ordered Ge₀.₅Si₀.₅C in P4̄m2 (uniaxial [001] strain of -0.5%) was studied in PET-MAD-S 1.6 (machine-learned potential), where its volume equals 11.1 Å³ per atom. α-tungsten carbide was studied in revPBE, where its resistivity times mean free path, ρλ (along c) equals 30.57 10⁻¹⁶ Ω m². Within WC, MoAg₂ in Immm is found to have a magnetic moment of 0.22 μB per atom. LiRuIn₂ in Fm3̄m was studied in PET-OMAD-S (machine-learned potential), where its formation energy equals -0.17 eV per atom.